Computed values

When the gas-phase dissociative ionization e⁻ + NiMe2(cod) → NiMe(cod)⁺ + CH3 + 2 e⁻ (cod: 1,5-cyclooctadiene) is calculated with ωB97M-V//ωB97X-D3(BJ) (remark: not checked against measurements; a ground state's spin is unsure), the thermodynamic threshold energy at 0 K is 8.17 eV.

We ran PBEsol on HSE06 geometries on Sb on Si's site next to Se on Si's site in diamond cubic Si (Fd-3m) (charge 0, spin 1/2, about C3v symmetry, nucleus: Si with 4 Si at 2.36 Å, 4.46 Å from the atom with the most spin, mean of 3 alike) (remark: probably depends on the cell's size; the isotropic part lacks core polarization) and found that its ²⁹Si Fermi contact term is -17.9 MHz and its ²⁹Si dipolar hyperfine coupling T (A∥ = a$_{iso}$ + 2T) is 0.07 MHz.

When S$_{O}$ in ZrHfO$_4$ (Pc, monoclinic) (O site, 1 Hf + 2 Zr neighbours at a mean 2.11 Å, net moment 0 μB at charge 0 and 1 μB at charge -1, metastable form at charge 0) is calculated with DFT-r2SCAN (remark: such values missed their lab check), the reorganisation energy λ for q = 0, starting at the q = -1 equilibrium geometry is 0.56 eV, the S (q = 0, from the q = -1 geometry) is 10, the ħΩ (charge 0, 0/-1 configuration coordinate) is 39 meV and the ħΩ (charge -1, 0/-1 configuration coordinate) is 28 meV.

When the Cu$_{i}$-La$_{Al}$ associate in alpha-Al$_2$O$_3$ (charge state 0, total spin 1/2, approximate point group C1) is calculated with r2SCAN on HSE06 geometries (remark: this charge is never the stable one), the total spin population on the Al atoms is 0.21 electrons, the total spin population on the Cu atoms is 0.27 electrons, the total spin population on the La atoms is 0.10 electrons and the total spin population on the O atoms is 0.41 electrons.

When gaseous MoO2HCl (name: chlorohydridodioxomolybdenum) is calculated with G0W0@ωB97X-D3(BJ)//ωB97X-D3(BJ) (remark: not checked against measurements), the binding energy of the occupied level numbered 7 from the HOMO, degenerate sets counted once is 14.7 eV, the binding energy of the occupied level numbered 8 from the HOMO, degenerate sets counted once is 14.8 eV, the binding energy of the occupied level numbered 9 from the HOMO, degenerate sets counted once is 15.3 eV, the binding energy of the occupied level numbered 10 from the HOMO, degenerate sets counted once is 15.6 eV, the binding energy of the occupied level numbered 11 from the HOMO, degenerate sets counted once is 25.4 eV and the binding energy of the occupied level numbered 12 from the HOMO, degenerate sets counted once is 29.0 eV.

We ran DFT-r2SCAN on an extra B atom in amorphous TaN (in one cell, at the highest saddle of the easiest endless path, with nearby atoms N 2.03, Ta 2.08, Ta 2.13, Ta 2.26, Ta 2.27, Ta 2.28, Ta 2.53 Å away) (remark: a learned potential made the glass; no mode is imaginary here, as the unstable one also moves the host) and found that its B vib. freq. (lowest of 3, fixed host) is 337 1/cm, its B vibrational frequency (host atoms fixed, middle of three modes) is 612 1/cm and its highest of the three local vibrational mode (LVM) frequencies of B in the frozen host is 913 1/cm.

When Nb$_{Mo}$ in MoP (P$\bar{6}$m2, hexagonal) (chemical-potential range limited by precipitation of the pure elements or by vacancies forming spontaneously, without other compounds as competing phases) is calculated with optB86b-vdW on r2SCAN geometries (remark: not checked against measurements), the solution energy of Nb under Mo-rich conditions, relative to bulk Nb is -0.59 eV and the solution energy of Nb under P-rich conditions, relative to bulk Nb is -1.97 eV.

We ran rev-vdW-DF2 with HSE06 band edges on Pd$_{i}$ in trigonal NbLiO$_3$ (using elemental reference phases for the atomic chemical potentials) (remark: a lower state may be missing; an unsure finite-size correction; the guest may have taken a host atom's site; not checked against measurements) and found that its formation energy for E$_F$ in the middle of the band gap is 2.08 eV and its q minimizing the formation energy E$_f$(q) at E$_F$ = E$_g$/2 above the VBM is 4 e.

When the dissociation of adsorbed Si$_2$H$_6$ to adsorbed SiH$_3$SiH$_2$ and H on Mo(110) with 2.3 preadsorbed acetylacetonate ligands per nm² (1.75 nm² cell, acac: acetylacetonate) is calculated with r2SCAN+rVV10//rev-vdW-DF2 (remark: the same calculation in rev-vdW-DF2 missed its lab check on clean surfaces' barriers; the layer has a lower arrangement that the search missed; further bonds break past the saddle; the top lies below the separated reactants or products), the saddle-point energy with respect to the gaseous reactant is -2.04 eV.

When the reaction SiH4* → SiH3* + H* on Co/Si-terminated CoSi(100) precovered with 4.3 PF3 per nm² (1.17 nm² cell) is calculated with RPBE//rev-vdW-DF2 (remark: not checked against measurements), the reaction energy at infinite separation of the adsorbed species is 0.12 eV.

We ran r2SCAN+rVV10 on cubic rocksalt (B1) ZnO doped with gallium on 8.33% of the cation sites, charge-balanced by vacancies on 4.17% of the cation sites (fully relaxed, single Zn$_{42}$Ga$_4$O$_{48}$ SQS) (remark: this method missed its lab check) and found that its energy referenced to the wurtzite polymorph is 101.9 meV per formula unit.

When the N$_{i}$-Ti$_{Hf}$ associate in m-HfO$_2$ (total spin moment of 0 μB in the +3 charge state and 1 μB in the +2 charge state, with a metastable structure in the +3 charge state) is calculated with DFT-r2SCAN (remark: the host also self-traps holes; such energies were too low in their lab check), the vertical valence-band-to-defect transition energy, initial charge +3 is 1.80 eV.

When SiH$_3$N(CH$_3$)$_2$* dissociation to SiH$_2$N(CH$_3$)$_2$* + H* on the (10$\bar{1}$2) face of Si-terminated TaSi$_2$ carrying 7.9 CH$_3$O per nm² (1.53 nm² of surface per periodic cell) is calculated with harmonic transition-state theory on rev-vdW-DF2 (remark: this method missed its lab check on clean surfaces' barriers; the surface itself rearranges; the layer rearranges into a lower form than its reference; an adsorbed state may be short-lived; it may split as it lands; the layer has a lower arrangement that the search missed; counts from the reactant's rearranged layer; the top may be too high, as its layer is in a higher form than the reactant's; the search may have missed a lower arrangement of the layer; may include a further rebuilding of the surface; may be too fast, as any rise to the separated fragments isn't counted), the log10(k$_1$/s⁻¹), forward step, T = 200 °C is -1.9, the log10(k$_1$/s⁻¹), forward step, T = 300 °C is 0.1 and the log10(k$_1$/s⁻¹), forward step, T = 400 °C is 1.5.

When polar Pca2₁ Hf$_{0.5}$Zr$_{0.5}$O$_2$ containing Zn on 3.12% of cation sites together with compensating O-site vacancies on 1.56% of O sites (epitaxial constraint: polar phase (001), biaxial strain 0%, orientation of lowest energy for this phase, 1 SQS, Zr$_{16}$Hf$_{15}$ZnO$_{63}$) is calculated with r2SCAN+rVV10 (remark: not checked against measurements), the computed band gap (counting any defect levels) is 3.95 eV.

When thermal ALD of Mo3Si on Si-terminated Mo3Si(110) from Mo(N(CH3)2)4, then SiH3Cl (doses: 10 Pa for 2 s then 100 Pa for 10 s, with 5 s purges) is calculated with a mean-field microkinetic model on r2SCAN+rVV10//rev-vdW-DF2 (worse than guessing on published processes) (remark: this model missed its lab check; growth from the precursor alone may be false; the model has no sink for the precursor's carbon, so any that stays limits growth; some by-products' volatility is assumed; saturation is unsure, as dense layers rebuild the surface; no growth of Mo3Si, with solid SiC favoured; that may be false, as this functional puts deposition too far uphill; the precursor alone deposits more if its residues can form a compound; not yet steady), the net areal density of Mo atoms added per cycle at 400 °C is 0.14 atoms/nm² and the net areal density of Si atoms added per cycle at 400 °C is 0.28 atoms/nm².

We ran BEEF-vdW on rev-vdW-DF2 geometries on an ordered monolayer of the amine C18H39N (R-NH2 → RNH2*, R = octadecyl) on pristine Ag(111) (coverage 3.97 molecules nm⁻², 2 per surface cell) (remark: not checked against measurements; not every molecule is bonded to the surface) and found that its grafting energy per molecule from the vapour onto the ungrafted surface (favourable when negative) is -1.24 eV.

When Mo$_{Ti}$ in rutile TiO$_2$ (overall spin moment 1 μB when the defect charge is +1, 2 μB when it is 0) is calculated with DFT-r2SCAN (remark: depends on the cell's size; such energies were too low in their lab check), the Franck-Condon photoionization energy for electron release from charge 0 is 0.99 eV.

We ran HSE06 on r2SCAN geometries on an O atom (bonded to 1 In, 1 Ga and 3 Zn at 1.90 to 2.50 Å) in amorphous In-Ga-Zn-O (In:Ga:Zn = 2:1:3) (pristine structure from quench run 4) (remark: such values missed their lab check; a learned potential made the glass) and found that its nuclear quadrupole coupling constant C_Q of ¹⁷O is 3.57 MHz.

We ran DFT-HSE06 on interstitial oxygen near the interface between amorphous HfO$_2$ and the underlying amorphous In$_2$O$_3$ (3.4 Å from interface 2 in a-HfO$_2$, coordinated by 3 Hf and 1 O in the 0 charge state and by 3 Hf in the -2 charge state) (remark: one site in one model; one charge is only metastable; its depth differs with its charge; this method missed its lab check; includes rebonding) and found that its mass-weighted distortion ΔQ (0/-2) is 13.1 amu^½ Å.

We ran rev-vdW-DF2 on atomic Cl adsorbed on Ni-terminated δ-Ni2Si(100) (axes b < a < c) precovered with 15.3 Si per nm² (1.05 nm² cell) (remark: this method missed its lab check on clean surfaces) and found that its E$_{ad}$ (negative = bound) is -3.57 eV and its shift in adsorption energy vs. the clean surface (positive if weaker) is 0.00 eV.

We ran r2SCAN+rVV10//rev-vdW-DF2 on Ni(C$_2$H$_5$)Cl(ads) → NiCl(ads) + C$_2$H$_5$(ads) on Ni$_2$Al$_3$(10$\bar{1}$1) with Al termination (remark: this method puts whole depositions too far uphill) and found that its reaction energy at infinite separation of the adsorbed species is -0.30 eV.

We ran harmonic transition-state theory on r2SCAN+rVV10//rev-vdW-DF2 on Hf(NH$_2$)I$_3$* + H* → Hf(NH$_2$)I$_2$* + HI* on HfN(100) (Hf/N termination) (remark: the same calculation in rev-vdW-DF2 missed its lab check on barriers; freeing the products takes more than this barrier; a reactant or product has no intact minimum) and found that its log10 of the forward rate coefficient in s⁻¹ per surface site at 200 °C, for unit coverages of the reactants is -18.2, its log10 of the forward rate coefficient in s⁻¹ per surface site at 300 °C, for unit coverages of the reactants is -12.6 and its log10 of the forward rate coefficient in s⁻¹ per surface site at 400 °C, for unit coverages of the reactants is -8.7.

We ran DFT-PBEsol on ZnCu (Pm$\bar{3}$m, cubic) (under (110)[1$\bar{1}$1] shear, all other stress components relaxed) (remark: so low a stress is rough, and there may be a later peak) and found that its shear stress (true) at 5.2% applied shear strain is 0.48 GPa, its shear stress (true) at 5.7% applied shear strain is 0.45 GPa, its shear stress (true) at 6.1% applied shear strain is 0.43 GPa, its shear stress (true) at 7% applied shear strain is 0.35 GPa and its shear stress (true) at 10.5% applied shear strain is 0.01 GPa.

When a near-interfacial C DB (three back bonds to Si) with added F in model 2 of a stack of SiO$_2$ on {0001}-oriented 4H-SiC (0.9 Å from the SiO$_2$/4H-SiC(000$\bar{1}$) C-face interface (interface 2), on the 4H-SiC side) is calculated with DFT-r2SCAN (remark: one site in one model; the site was built around H, so may be tight; a lower structure may be missing; not checked against measurements), the energy gained by moving F from an interstitial site 7.2 Å into 4H-SiC to the bound site, E$_F$ at the valence-band edge of 4H-SiC is 3.84 eV, the dissociation energy to interstitial F 7.2 Å inside the 4H-SiC, Fermi level at the middle of the 4H-SiC band gap is 3.60 eV and the binding energy of F (positive for bound) referenced to the F interstitial 7.2 Å deep in 4H-SiC, E$_F$ at the conduction-band minimum of 4H-SiC is 1.01 eV.

When gaseous TaCl3(Me-amd) (name: trichloro(N,N'-dimethylacetamidinato)tantalum) is calculated with ωB97M-V//ωB97X-D3(BJ) (remark: not checked against measurements; a ground state's spin is unsure; spin-contaminated), the EA_adiab is 1.12 eV.

We ran r2SCAN+rVV10 on a surface C atom (bonded to 3 H, and to C of the adsorbate; 1.0 Å above the adsorbate-free surface's top heavy atom) beside reacted EtCOOH (turned into C4H9O2 (with CH3 from the slab, on Si)) on a-SiO$_2$ terminated by OSi(CH3)3 (2.1 nm⁻²) and OH (2.1 nm⁻²) (at a coverage of 0.69/nm²) (remark: one small patch, and a learned potential made the glass; the surface is metastable, as it has a lower form; other products may be lower) and found that its d_C-H is 1.09 Å and its length of the C–C bond to the adsorbate is 1.52 Å.

We ran binary-encounter-Bethe (BEB) theory on G0W0 levels//ωB97X-D3(BJ) on gaseous GaClI (name: chloroiodogallium) (remark: not checked against measurements) and found that its total electron impact ionisation cross-section at 70 eV is 11.9 Å², its total electron impact ionisation cross-section at 100 eV is 11.2 Å², its total electron impact ionisation cross-section at 200 eV is 8.55 Å², its total electron impact ionisation cross-section at 500 eV is 5.03 Å² and its total electron impact ionisation cross-section at 1000 eV is 3.10 Å².

When interstitial H near the interface of orthorhombic Hf0.5Zr0.5O2(100) on amorphous Al2O3 (6.4 Å into the orthorhombic Hf0.5Zr0.5O2 from interface 1, bonded to 1 O at charge +1, bonded to 1 Hf + 2 Zr at charge -1, Fermi level at the VBM of orthorhombic Hf0.5Zr0.5O2, against H2 molecules) is calculated with DFT-HSE06 (remark: one site in one model; the H stays a proton, with its electrons on the stack's own atoms; not checked against measurements), the defect formation energy in charge state 0 is 2.51 eV.

We ran LAK on r2SCAN geometries on an In atom (bonded to 5 O; 2.92 Å from the defect) at an O vacancy holding two H (charge 0; as two H on metals; the missing O was bonded to 3 In; nearest metals In at 1.8 Å, In at 2.2 Å, In at 2.3 Å, In at 3.1 Å and In at 3.3 Å) in amorphous indium-zinc oxide (5:1 In:Zn) (remark: such values missed their lab check, which had only other elements; a learned potential made the glass; includes a lasting rearrangement of the glass) and found that its nuclear quadrupole interaction constant C_Q(¹¹⁵In) is -250 MHz.

We ran DFT-HSE06 on Al$_{B}$ in h-BN (at the measured lattice, charge -1, spin 1/2, about Cs symmetry, nucleus: N with 2 B at 1.41 Å and 1 Al at 1.79 Å, 3.34 Å from the atom with the most spin) (remark: this charge is never the stable one) and found that its principal component of A(¹⁴N) with the smallest absolute value is 9.31 MHz, its ¹⁴N HFC principal value A$_{ii}$ (second largest in magnitude) is 9.42 MHz, its largest-magnitude principal value of the ¹⁴N hyperfine tensor is 17.2 MHz and its core contribution to A$_{iso}$(¹⁴N) is -2.20 MHz.

When Zn$_2$SnO$_4$ (P$_{4122}$) containing 7.7×10²⁰ cm⁻³ substitutional Hf on Sn sites (6.25% site fraction) (neutral dopants on a regular lattice, r2SCAN cell of the dopant-free crystal, SOC off) is calculated with TASK on r2SCAN geometries (remark: not checked against measurements), the relative conduction band velocity at E$_F$ assuming one electron per dopant (doped over undoped, with the dopant-array band-folding correction) is 0.99, the spectral weight retained by the unfolded CB at the energy that one electron per dopant would fill it to is 97 %, the Hf character of the CB (at E$_F$ for 1 e⁻ per dopant) is 0.3 % and the host CB weight on the substitution site before doping (at E$_F$ for one electron per dopant) is 1.5 %.

When an O atom (bonded to 3 Ga; 2.90 Å from the defect) at interstitial H (charge -1; as H on metal; nearest metals Ga at 1.6 Å, In at 2.0 Å, In at 3.3 Å, Ga at 3.4 Å and Ga at 3.5 Å) in amorphous indium-gallium oxide (1:5 In:Ga) is calculated with DFT-r2SCAN (remark: such values missed their lab check; a learned potential made the glass; usually not the lowest form at this charge), the nuclear quadrupole coupling constant C_Q of ¹⁷O is 6.52 MHz and the EFG asymmetry parameter η is 0.27.